First-principles data

When the reaction Mo(N(CH3)2)4* → Mo(N(CH3)2)3* + N(CH3)2* on Mo(110) is calculated with optB88-vdW//rev-vdW-DF2 (remark: the same calculation in rev-vdW-DF2 missed its lab check), the reaction barrier measured from the adsorbed reactant is 0.04 eV and the apparent activation barrier, referenced to the gas-phase reactant is -3.94 eV.
When CH3C(C)CHC(a) → CH2C(C)CHC(a) + H(a) on the Ru(0001) facet is calculated with r2SCAN+rVV10//rev-vdW-DF2 (remark: the same calculation in rev-vdW-DF2 missed its lab check), the reaction barrier measured from the adsorbed reactant is 0.72 eV.
When the reaction Ir(Me-amd)(CO)2* → Ir(CO)2* + Me-amd* on Ir(111) (Me-amd: N,N'-dimethylacetamidinate) is calculated with r2SCAN+rVV10//rev-vdW-DF2 (remark: the same calculation in rev-vdW-DF2 missed its lab check; DFT didn't follow the whole path), the reaction barrier measured from the adsorbed reactant is 0.24 eV and the apparent activation barrier, referenced to the gas-phase reactant is -3.71 eV.
We ran optB88-vdW//rev-vdW-DF2 on the reaction Rh(cyclo[CH2CHCHCHCHCH])(MeCp)* → Rh(MeCp)* + cyclo[CH2CHCHCHCHCH]* on Rh(111) (remark: the same calculation in rev-vdW-DF2 missed its lab check; the barrier may be too low, as DFT didn't follow the whole path; the barrier may be far too high, as the path may not begin at the reactant's lowest pose) and found that its reaction barrier measured from the adsorbed reactant is 0.69 eV.